Computed values

Within GGA-PBEsol, a (100) film of NbFe4B2 (about 8 Å thick (on the ordered crystal's own axes)) is found to have a lattice constant a of 3.349 Å, a lattice constant b of 11.99 Å, a mean distance to the nearest neighbour of 2.047 Å and a height between the outermost atoms of 7.005 Å.

Sr_Ba in tetragonal CoBa₂Si₂O₇ (25% Sr-doped) was studied in GGA-PBEsol, where its net spin moment of the cell equals 6 μB and its largest spin moment on one atom equals 2.437 μB.

The (101) surface of IrCo4 in I4/mmm (7.6 Å film) was studied in LDA, where its work function equals 4.42 eV.

Within PET-OMat-S+D3(BJ) (machine-learned potential), cesium sodium bromide (Cs₂Na₃Br₅) in C2/m is found to have a bulk modulus of 16 GPa.

The (101) surface of intermetallic Ta₄Pt₅Zn in P4/mmm (film 5.6 angstroms in thickness) was studied in r²SCAN, where its mean distance to the nearest neighbour equals 2.660 Å, its distance between the film's outermost nuclei equals 4.843 Å and its shortest distance between two atoms equals 2.627 Å.

The (001) surface of MgZnSi2O6 in C2/c (7.4 Å film) was studied in r²SCAN, where its ionization energy equals 6.54 eV.

Within r²SCAN+D3(BJ)+SOC, the (100) surface of intermetallic Ba₃Sr in C2/m (film 6.1 angstroms in thickness) is found to have an ionization energy of 2.24 eV.

The (110) surface of zircon-type dysprosium vanadate (film 5.0 angstroms in thickness) was studied in HSE06 (remark: doubtful: it includes the strain energy of another functional's geometry), where its surface energy equals 0.62 J/m².